DFT results

compound; case; method; remark; result
bare Mo(110); reaction MoO2(acac)2 → MoO(acac)2* + O* (MoO2(acac)2 = bis(acetylacetonato)dioxomolybdenum), 1.54 nm² cell; optB88-vdW//r2SCAN+rVV10; "r2SCAN+rVV10 missed its lab check on barriers; a higher saddle may lie on the way; a lower path may exist; an unconfirmed saddle; other bonds change too"; "transition-state energy relative to the separated reactants -5.66 eV; largest barrier from a minimum on the path itself 0.00 eV"
vitreous SiO₂; reaction Si-O + H2O → Si-OH + H-O of one molecule with one Si-O bond, at one 1.63 Å bond picked as typical, with the attacked Si bonded to 4 O, and the leaving O to 2 Si at an angle of 142° to the bond; PBE0-D3(BJ) on r2SCAN+rVV10 geometries; "barely checked against measurements; a learned potential made the glass; probably about 0.2 eV too low, to judge by coupled cluster on molecules"; "energy of the transition state with respect to the separated reactants (free molecule and glass) 1.33 eV; activation energy Ea from the lowest-energy pre-reaction state at the bond 1.71 eV"
beta-Si₃N₄ (0001) with 6.0 OH and 6.0 NH groups per nm²; reaction O-H* + MoF6 → O-MoF5* + HF, 1.50 nm² cell; r2SCAN+rVV10; "this method missed its lab check on barriers; the slab has a lower form"; transition-state energy relative to the separated reactants 0.35 eV
amorphous Al₂O₃ with 7.2×10¹⁴ OH/cm²; "reaction O-H* + MoF6 → O-MoF5* + HF at a full inhibitor layer of ethanol (bound by EtOH + OH* → C2H5O* + H2O; 5.4 per nm²), less one molecule per cell,, 1.11 nm² cell"; HSE06-D3(BJ)//r2SCAN+rVV10; "not checked against measurements; one patch of a glass that a learned potential made; the slab has a lower form"; "transition-state energy relative to the separated reactants 0.78 eV; ΔE‡ (from the adsorbed state) 1.38 eV; change in transition-state energy on inhibition, inhibited minus uninhibited, most favourable site on each surface 2.04 eV; final-state energy with products adsorbed, relative to reactants at infinite separation -0.39 eV; reaction energy from the separated reactants to the separated products -0.42 eV"
amorphous SiBCN with 8 at.% H (Si₂₈B₂₄N₅₄C₈H₁₀ model); reaction B-N + NH3 → B-NH2 + H-N of one molecule with one B-N bond, at one 1.44 Å bond picked as typical, with the attacked B bonded to 2 N and 1 C, and the leaving N to 2 B and 1 Si at angles of 98° and 129° to the bond; r2SCAN on r2SCAN+rVV10 geometries; "barely checked against measurements; the glass is a bond-switching model; this glass's gap and easiest reactions may be those of defects; probably about 0.2 eV too low, to judge by coupled cluster on molecules; the attacked bond doesn't fully break"; "energy of the transition state with respect to the separated reactants (free molecule and glass) 1.23 eV; activation energy Ea from the lowest-energy pre-reaction state at the bond 1.24 eV"
clean tungsten (110) surface; "reaction [CHO2]* + HfCl4 → Cl* + [CHO2]HfCl3* at a full inhibitor layer of HCOOH (bound by HCOOH → CHO2* + ½ H2; 7.4 per nm²), 1.48 nm² cell"; optB88-vdW//r2SCAN+rVV10; "not checked against measurements; from a constrained structure, not a true saddle"; "transition-state energy relative to the separated reactants 0.57 eV; ΔE‡ (from the adsorbed state) 2.15 eV"
amorphous SiOCN with 11% H (modelled as Si40O40N18C10H14); reaction Si-C + NH3 → Si-NH2 + H-C of one molecule with one Si-C bond, at one 1.98 Å bond picked for a low transition state and for a low product, with the attacked Si bonded to 2 O, 1 N and 1 C, and the leaving C to 2 H and 2 Si at angles of 97°, 109° and 140° to the bond; rev-vdW-DF2 on r2SCAN+rVV10 geometries; "barely checked against measurements; the glass is a bond-switching model; probably about 0.2 eV too low, to judge by coupled cluster on molecules"; energy of the transition state with respect to the separated reactants (free molecule and glass) 0.50 eV
Si₂₈B₆P₄O₇₅ model of BPSG with three B and two P for every 14 Si; reaction B-O + H2O → B-OH + H-O of one molecule with one B-O bond, lowest found in a search over such bonds; PBE0-D3(BJ) on r2SCAN+rVV10 geometries; "barely checked against measurements; the glass is a bond-switching model; probably about 0.2 eV too low, to judge by coupled cluster on molecules"; energy of the transition state with respect to the separated reactants (free molecule and glass) 0.34 eV
clean ruthenium (0001) surface; "reaction CCTBA → C12H9Co2O6* + H* (by C-H scission; CCTBA = dicobalt hexacarbonyl tert-butylacetylene), 1.01 nm² cell"; r2SCAN+rVV10; this method missed its lab check on barriers; transition-state energy relative to the separated reactants -7.03 eV
bare (100) face of TiN; "reaction BuCHCH2 → C6H11* + H* (by C-H scission, with the H going to the surface's N; BuCHCH2 = 1-hexene), 1.16 nm² cell"; rev-vdW-DF2//r2SCAN+rVV10; r2SCAN+rVV10 missed its lab check on barriers; transition-state energy relative to the separated reactants 0.46 eV
amorphous HfO₂ with 6.7×10¹⁴ OH/cm²; "reaction O-H* + HfI4 → O-HfI3* + HI at a full inhibitor layer of aniline (bound by aniline + OH* → C6H6N* + H2O; 4.2 per nm²), less one molecule per cell,, 1.19 nm² cell"; ωB97M-V//r2SCAN+rVV10; "not checked against measurements; one patch of a glass that a learned potential made"; "transition-state energy relative to the separated reactants -0.19 eV; ΔE‡ (from the adsorbed state) 0.72 eV; change in transition-state energy on inhibition, inhibited minus uninhibited, most favourable site on each surface 2.07 eV; final-state energy with products adsorbed, relative to reactants at infinite separation -0.95 eV; reaction energy from the separated reactants to the separated products -1.57 eV"
vitreous HfSiO₄; reaction Si-O + H2 → Si-H + H-O of one molecule with one Si-O bond, at one 1.62 Å bond picked for a low transition state, with the attacked Si bonded to 4 O, and the leaving O to 1 Si and 2 Hf at angles of 98° and 155° to the bond; PBE0-D3(BJ) on r2SCAN+rVV10 geometries; "barely checked against measurements; a learned potential made the glass; other bonds change too; probably about 0.2 eV too low, to judge by coupled cluster on molecules; the search is unsure in glasses with a metal; the attacked bond doesn't fully break"; "energy of the transition state with respect to the separated reactants (free molecule and glass) 1.43 eV; activation energy Ea from the lowest-energy pre-reaction state at the bond 1.27 eV"
amorphous TiO₂ with 4.1×10¹⁴ OH/cm²; "reaction O-H* + Ru(EtCp)2 → O-Ru(EtCp)* + EtCpH (Ru(EtCp)2 = bis(ethylcyclopentadienyl)ruthenium) at a full inhibitor layer of ethanol (bound by EtOH + OH* → C2H5O* + H2O; 4.1 per nm²), less one molecule per cell,, 1.46 nm² cell"; rev-vdW-DF2//r2SCAN+rVV10; "not checked against measurements; an unconfirmed saddle; one patch of a glass that a learned potential made"; "transition-state energy relative to the separated reactants 1.52 eV; ΔE‡ (from the adsorbed state) 2.20 eV; change in transition-state energy on inhibition, inhibited minus uninhibited, most favourable site on each surface 1.07 eV"
clean Si(001)-2×1; "reaction BH3(g) → BH2* + H* (dissociative adsorption; BH2 goes to the As atom and H to the Si atom) at the two atoms of one dimer (bare Si and bare As), 2.36 nm² cell"; RPBE//r2SCAN+rVV10; "r2SCAN+rVV10 missed its lab check on barriers; a barrierless path may exist; a higher saddle may lie on the way; the saddle may be that of another motion"; transition-state energy relative to the separated reactants -0.53 eV
amorphous Ta2O5 with 4.7 OH per nm²; reaction O-H* + MoO2Cl2 → O-MoO2Cl* + HCl, 1.27 nm² cell; rev-vdW-DF2//r2SCAN+rVV10; "r2SCAN+rVV10 missed its lab check on barriers; a higher saddle may lie on the way; a lower path may exist; a proton moves first, over the path's highest saddle; one patch of a glass that a learned potential made; other bonds change too; the slab has a lower form"; transition-state energy (relative to the separated reactants, after a proton's move) -1.14 eV
amorphous InGaZnO₄ with 6.9×10¹⁴ OH/cm²; "reaction O-H* + Ru(tmm)(CO)3 → O-Ru(CO)3(tmm·H)* (Ru(tmm)(CO)3 = tricarbonyl(trimethylenemethane)ruthenium) at a full inhibitor layer of butanethiol (bound by BuSH + OH* → C4H9S* + H2O; 5.2 per nm²), less one molecule per cell,, 1.16 nm² cell"; optB88-vdW//r2SCAN+rVV10; "not checked against measurements; a higher saddle may lie on the way; from a constrained structure, not a true saddle; one patch of a glass that a learned potential made; the slab has a lower form"; "transition-state energy relative to the separated reactants 2.34 eV; ΔE‡ (from the adsorbed state) 2.99 eV; change in transition-state energy on inhibition, inhibited minus uninhibited, most favourable site on each surface 2.20 eV"